{"formula": "one Pb atom on suspended single-layer 1T-HfS2 with a closest-spaced pair of V_S, one per face", "case": "at the highest point of the minimum-energy path through the sheet", "xc": "r2SCAN+rVV10", "remark": "the spin state depends on the k-mesh", "site-projected moment of Pb (Hirshfeld scheme) [μB]": 0.00, "total magnetization [μB]": 2}
{"formula": "(111) facet of BaF2", "case": "reaction Ba* + F* + H(Me2amd)(g) → Ba(Me2amd)* + HF(g) (Me2amd = N,N'-dimethylacetamidinate) at a top Ba atom (originally bonded to 7 F), surface area of 1.48 nm² per cell", "xc": "HSE06-D3(BJ)//r2SCAN+rVV10", "remark": "not checked against measurements", "ΔE of ligand uptake [eV]": 1.15}
{"formula": "polar orthorhombic (Pca21) Hf0.5Zr0.5O2 with Sr on 6.25% of the cation sites and Ta on 12.5% of the cation sites", "case": "stress-free, one quasi-random Hf13Zr13Ta4Sr2O64 cell, uniform polarization reversal with the polar and spacer layers swapping roles", "xc": "r2SCAN+rVV10", "remark": "not checked against measurements; another path to the same state is lower", "polarisation switching barrier [meV per formula unit]": 61.2}
{"formula": "Ti(OH)3I···H2O precursor complex on the gas-phase protolysis pathway to Ti(OH)4 + HI", "case": "singlet spin state", "xc": "PBE0-D3(BJ)//ωB97X-D3(BJ)", "remark": "not checked against measurements", "enthalpy relative to the separated reactants at 298 K [kJ mol⁻¹]": -36.3}